Calculated properties

m-hafnium(IV) oxide, substitutional silver on the hafnium site, charge 0, spin 1/2, about C1 symmetry, nucleus: O with 3 Hf at 2.06 to 2.16 Å and 1 O at 2.36 Å, 2.36 Å from the atom with the most spin | r2SCAN on HSE06 geometries (remark: in a test radical the isotropic part was over 25% off the all-electron value) | a_iso(¹⁷O): -43.4 MHz | ¹⁷O dipolar hyperfine coupling T (A∥ = a_iso + 2T): -33.5 MHz
sinoite (disilicon dinitride oxide), substitutional manganese on the silicon site, charge +1, spin 1, about C1 symmetry, nucleus: O with 1 Si at 1.66 Å and 1 Mn at 1.68 Å, 1.68 Å from the atom with the most spin | DD-PBE0 on HSE06 geometries | a_iso(¹⁷O): -1.06 MHz | ¹⁷O dipolar hyperfine coupling T (A∥ = a_iso + 2T): 4.57 MHz | oxygen-17 quadrupole coupling constant (QCC): -5.02 MHz | N↑ − N↓ in the atom's Voronoi cell: 0.005 electrons
α-aluminum(III) oxide, hafnium–hafnium defect pair (Hf_Al–Hf_Al), charge -1, spin 1/2, about Ci symmetry, nucleus: O with 3 Al at 1.83 to 1.97 Å and 1 Hf at 2.07 Å, 2.07 Å from the atom with the most spin, mean of 2 alike | r2SCAN on HSE06 geometries (remark: in a test radical the isotropic part was over 25% off the all-electron value) | a_iso(¹⁷O): -6.12 MHz | ¹⁷O dipolar hyperfine coupling T (A∥ = a_iso + 2T): -3.07 MHz
cubic yttrium sesquioxide [Ia-3, No. 206], silicon–vacancy defect pair (Si_Y–V_O), charge +2, spin 1/2, on the Y site with 6 O at a mean 2.28 Å, about C1 symmetry, nucleus: O with 4 Y at 2.19 to 2.34 Å, 2.19 Å from the atom with the most spin | DD-PBE0 on HSE06 geometries | a_iso(¹⁷O): -19.9 MHz | ¹⁷O dipolar hyperfine coupling T (A∥ = a_iso + 2T): -4.65 MHz | N↑ − N↓ in the atom's Voronoi cell: 0.072 electrons
InGaZnO4 [P2/m], Sn on Ga's site next to Zn on Ga's site, Ga and Zn ordered in rows, charge +1, spin 1/2, about C1 symmetry, nucleus: O with 1 Ga at 1.94 Å and 2 Zn at 2.06 to 2.11 Å, with the most spin | DD-PBE0 on HSE06 geometries | a_iso(¹⁷O): -52.6 MHz | ¹⁷O dipolar hyperfine coupling T (A∥ = a_iso + 2T): -121 MHz | oxygen-17 quadrupole coupling constant (QCC): -12.2 MHz | N↑ − N↓ in the atom's Voronoi cell: 0.793 electrons
baddeleyite (zirconium(IV) oxide), carbon–nitrogen defect pair (C_O–N_O), charge +2, spin 1/2, on the O site with 3 Zr at a mean 2.09 Å and the O site with 3 Zr at a mean 2.09 Å, about C1 symmetry, nucleus: O with 4 Zr at 2.12 to 2.37 Å, 3.53 Å from the atom with the most spin | HSE06 | a_iso(¹⁷O): -5.13 MHz | ¹⁷O dipolar hyperfine coupling T (A∥ = a_iso + 2T): -1.55 MHz | oxygen-17 quadrupole coupling constant (QCC): -0.57 MHz | asymmetry parameter of the electric-field-gradient (EFG) tensor: 0.70 | N↑ − N↓ in the atom's Voronoi cell: 0.010 electrons | spin-up minus spin-down s occupation in the atom's PAW sphere: 0.001 electrons
magnesium monoxide, boron–vacancy defect pair (B_Mg–V_O), charge 0, spin 1/2, about Cs symmetry, nucleus: O with 6 Mg at 2.09 to 2.18 Å, 4.55 Å from the atom with the most spin, mean of 2 alike | DD-PBE0 on HSE06 geometries | a_iso(¹⁷O): -15.0 MHz | ¹⁷O dipolar hyperfine coupling T (A∥ = a_iso + 2T): -1.56 MHz | oxygen-17 quadrupole coupling constant (QCC): -0.52 MHz | N↑ − N↓ in the atom's Voronoi cell: 0.012 electrons
ordered Hf0.5Zr0.5O2 [Pc, No. 7], substitutional cobalt on the hafnium site, polar orthorhombic phase, Hf and Zr in alternate (001) planes, charge +1, spin 1, about C1 symmetry, nucleus: O with 2 Hf at 2.01 to 2.23 Å and 1 Zr at 2.16 Å, 4.01 Å from the atom with the most spin | DD-PBE0 on HSE06 geometries (remark: a lower, rearranged state exists; the ground state is unsure) | a_iso(¹⁷O): -3.90 MHz | ¹⁷O dipolar hyperfine coupling T (A∥ = a_iso + 2T): -3.92 MHz | oxygen-17 quadrupole coupling constant (QCC): 1.68 MHz | N↑ − N↓ in the atom's Voronoi cell: 0.043 electrons
wurtzite ZnO [P63mc], Cu on Zn's site next to Sn on Zn's site, charge +2, spin 1/2, about C1 symmetry, nucleus: O with 1 Sn at 1.95 Å, 2 Zn at 2.04 Å and 1 Cu at 2.30 Å, 2.3 Å from the atom with the most spin | PBEsol on HSE06 geometries | a_iso(¹⁷O): 5.86 MHz | ¹⁷O dipolar hyperfine coupling T (A∥ = a_iso + 2T): -0.75 MHz | oxygen-17 quadrupole coupling constant (QCC): -4.29 MHz | N↑ − N↓ in the atom's Voronoi cell: 0.003 electrons
A-lanthanum sesquioxide, yttrium–hydrogen defect pair (Y_La–H_i), charge 0, spin 1/2, about Cs symmetry, nucleus: O with 4 La at 2.36 to 2.43 Å and 1 H at 2.46 Å, 2.46 Å from the atom with the most spin, mean of 2 alike | PBEsol on HSE06 geometries (remark: this charge is never the stable one) | a_iso(¹⁷O): -8.31 MHz | ¹⁷O dipolar hyperfine coupling T (A∥ = a_iso + 2T): -11.0 MHz | oxygen-17 quadrupole coupling constant (QCC): -0.54 MHz | N↑ − N↓ in the atom's Voronoi cell: 0.068 electrons
beta-Ga2O3 [C2/m], Mg on Ga's site next to Sn on Ga's site, charge +1, spin 1/2, on the Ga site with 6 O at a mean 2.00 Å and the Ga site with 6 O at a mean 2.00 Å, about C1 symmetry, nucleus: O with 2 Ga at 1.92 to 2.09 Å and 1 Mg at 2.12 Å, with the most spin | PBEsol on HSE06 geometries | a_iso(¹⁷O): -21.7 MHz | ¹⁷O dipolar hyperfine coupling T (A∥ = a_iso + 2T): -76.8 MHz | oxygen-17 quadrupole coupling constant (QCC): -6.35 MHz | N↑ − N↓ in the atom's Voronoi cell: 0.527 electrons
α-quartz silicon(IV) oxide, magnesium–sulfur defect pair (Mg_Si–S_O), charge +1, spin 1/2, about C1 symmetry, nucleus: O with 1 Si at 1.57 Å and 1 Mg at 1.84 Å, 3.06 Å from the atom with the most spin | HSE06 (remark: this charge is never the stable one) | a_iso(¹⁷O): -4.28 MHz | ¹⁷O dipolar hyperfine coupling T (A∥ = a_iso + 2T): -1.43 MHz | oxygen-17 quadrupole coupling constant (QCC): -2.60 MHz | asymmetry parameter of the electric-field-gradient (EFG) tensor: 0.56 | N↑ − N↓ in the atom's Voronoi cell: 0.009 electrons | spin-up minus spin-down s occupation in the atom's PAW sphere: 0.001 electrons
tetragonal SrTiO3 [I4/mcm], Tc on Ti's site, charge 0, spin 3/2, about C1 symmetry, nucleus: O with 2 Ti at 1.90 to 2.01 Å and 2 Sr at 2.67 to 2.70 Å, 4.3 Å from the atom with the most spin, mean of 4 alike | r2SCAN on HSE06 geometries (remark: some of the distortion may be the host's own; in a test radical the isotropic part was over 25% off the all-electron value) | a_iso(¹⁷O): -0.27 MHz | ¹⁷O dipolar hyperfine coupling T (A∥ = a_iso + 2T): -0.37 MHz
h-boron nitride [P63/mmc, No. 194], oxygen–silicon defect pair (O_N–Si_B), at the measured lattice, charge +1, spin 1/2, about Cs symmetry, nucleus: O with 2 B at 1.47 Å and 1 Si at 1.75 Å, part of the defect, 1.75 Å from the atom with the most spin | HSE06 | a_iso(¹⁷O): -74.1 MHz | ¹⁷O dipolar hyperfine coupling T (A∥ = a_iso + 2T): -10.3 MHz | oxygen-17 quadrupole coupling constant (QCC): 4.96 MHz | asymmetry parameter of the electric-field-gradient (EFG) tensor: 0.73 | N↑ − N↓ in the atom's Voronoi cell: 0.072 electrons | spin-up minus spin-down s occupation in the atom's PAW sphere: 0.008 electrons
hafnon (hafnium(IV) silicate), phosphorus–silicon defect pair (P_Si–Si_Hf), charge 0, spin 1/2, about C1 symmetry, nucleus: O with 1 Si at 1.59 Å and 1 Hf at 2.09 Å, 2.69 Å from the atom with the most spin | PBEsol on HSE06 geometries | a_iso(¹⁷O): -53.2 MHz | ¹⁷O dipolar hyperfine coupling T (A∥ = a_iso + 2T): -5.29 MHz | oxygen-17 quadrupole coupling constant (QCC): -2.36 MHz | N↑ − N↓ in the atom's Voronoi cell: 0.052 electrons
rutile TiO2 [P42/mnm], Ga on Ti's site next to a vacancy of O, charge 0, spin 1/2, about C1 symmetry, nucleus: O with 3 Ti at 1.84 to 2.02 Å, 2.02 Å from the atom with the most spin | HSE06 (remark: the defect's images may have set the spin's place) | a_iso(¹⁷O): 6.48 MHz | ¹⁷O dipolar hyperfine coupling T (A∥ = a_iso + 2T): -3.01 MHz | oxygen-17 quadrupole coupling constant (QCC): -1.29 MHz | asymmetry parameter of the electric-field-gradient (EFG) tensor: 0.84 | N↑ − N↓ in the atom's Voronoi cell: 0.015 electrons | spin-up minus spin-down s occupation in the atom's PAW sphere: -0.001 electrons
rutile GeO2 [P42/mnm], Os on Ge's site, charge +1, spin 3/2, about D2h symmetry, nucleus: O with 2 Ge at 1.89 Å and 1 Os at 1.94 Å, 1.94 Å from the atom with the most spin, mean of 2 alike | PBEsol on HSE06 geometries (remark: the ground state is unsure; not a gapped ground state in this method) | a_iso(¹⁷O): 0.34 MHz | ¹⁷O dipolar hyperfine coupling T (A∥ = a_iso + 2T): -4.18 MHz | oxygen-17 quadrupole coupling constant (QCC): 6.80 MHz | N↑ − N↓ in the atom's Voronoi cell: 0.117 electrons